## a-InGaZnO4 obtained at a quenching rate of 270 K ps⁻¹, Zn atom (bonded to 4 O; 3.95 Å from the defect) at an O vacancy holding one H (charge -1; as H on metal; the missing O was bonded to 2 In and 1 Ga; nearest metals Zn at 1.7 Å, In at 2.0 Å, In at 2.5 Å, Zn at 3.0 Å and Ga at 3.5 Å)
r²SCAN results
remark: not checked against measurements; a learned potential made the glass; it may ionize in a larger cell; metals trap two of the electrons, and in HSE06 such forms are almost never as stable as charge +1; without the cell's charged background, about 0.2 eV higher per unit of positive charge; with the core hole its sign may differ
initial-state contribution to the Zn 1s binding energy shift from the average over Zn atoms in the defect-free film: 0.43 eV
initial-state ΔBE(Zn 1s) vs. the same atom without the defect: 0.25 eV

## amorphous In-Zn oxide (In:Zn = 1:3), Zn atom (bonded to 3 O; to 4 O without the defect; 2.51 Å from the defect) at an O vacancy holding two H (charge +2; as one H on metal and a hydroxyl; the missing O was bonded to 1 In and 3 Zn; nearest metals Zn at 1.9 Å, Zn at 1.9 Å, In at 2.4 Å, Zn at 2.5 Å and Zn at 3.0 Å)
r²SCAN results
remark: not checked against measurements; a learned potential made the glass; without the cell's charged background, about 0.2 eV higher per unit of positive charge; with the core hole its sign may differ
initial-state contribution to the Zn 1s binding energy shift from the average over Zn atoms in the defect-free film: 0.62 eV
initial-state ΔBE(Zn 1s) vs. the same atom without the defect: 0.77 eV

## amorphous In-Ga-Zn oxide (In:Ga:Zn = 1:1:4), Zn atom (bonded to 5 O; to 4 O without the defect; 2.40 Å from the defect) at an O vacancy holding two H (charge +2; as one H on metal and a hydroxyl; the missing O was bonded to 4 Zn; nearest metals Zn at 2.0 Å, Zn at 2.3 Å, Zn at 2.3 Å, Zn at 2.3 Å and Zn at 3.5 Å)
r²SCAN results
remark: not checked against measurements; a learned potential made the glass; without the cell's charged background, about 0.2 eV higher per unit of positive charge; with the core hole its sign may differ
initial-state contribution to the Zn 1s binding energy shift from the average over Zn atoms in the defect-free film: 0.06 eV
initial-state ΔBE(Zn 1s) vs. the same atom without the defect: 0.12 eV

## amorphous In-Ga-Zn-O (In:Ga:Zn = 1:3:6), Zn atom (bonded to 4 O; 3.94 Å from the defect) at an O vacancy (charge 0; the missing O was bonded to 2 Ga and 1 Zn; nearest metals Ga at 1.3 Å, Ga at 1.3 Å, Zn at 3.0 Å, Zn at 3.0 Å and Zn at 3.5 Å)
r²SCAN results
remark: not checked against measurements; a learned potential made the glass; includes a lasting rearrangement of the glass; with the core hole its sign may differ
initial-state contribution to the Zn 1s binding energy shift from the average over Zn atoms in the defect-free film: -0.01 eV
initial-state ΔBE(Zn 1s) vs. the same atom without the defect: 0.08 eV

## amorphous In-Ga-Zn oxide (In:Ga:Zn = 5:1:6), Zn atom (bonded to 5 O; 2.63 Å from the defect) at interstitial H (charge +1; as a hydroxyl; nearest metals Zn at 2.6 Å, Zn at 2.6 Å, In at 2.6 Å, Zn at 2.8 Å and Zn at 2.8 Å)
r²SCAN results
remark: not checked against measurements; a learned potential made the glass; includes a lasting rearrangement of the glass; without the cell's charged background, about 0.2 eV higher per unit of positive charge; with the core hole its sign may differ
initial-state contribution to the Zn 1s binding energy shift from the average over Zn atoms in the defect-free film: -0.01 eV
initial-state ΔBE(Zn 1s) vs. the same atom without the defect: 0.07 eV